Calculated properties

* otherwise H-covered Si(110), band of the rock of SiH3 bonded to Ge (2 modes per cell) at the reacting site before the step SiH3* → SiH* + H2(g) (at two bonded surface atoms (Ge-SiH3 and Ge-H)), 1.3 nm² cell: PBEsol harmonic wavenumber (intensity-weighted mean) 475 cm-1
* α-cristobalite SiO2(101) surface with 4.9 single silanol groups per nm², band of the bend of OH bonded to Si (mixed with the motion of the slab's own bonds; Si-O stretch of OH bonded to Si; the higher in wavenumber of 2 such; 5 modes per cell) at the reacting site before the step O-H* + Si(nPr)(OMe)3 → O-Si(nPr)(OMe)2* + MeOH, 1.6 nm² per periodic cell: rev-vdW-DF2 (remark: such values missed their lab check in r2SCAN+rVV10) harmonic wavenumber (intensity-weighted mean) 957 cm-1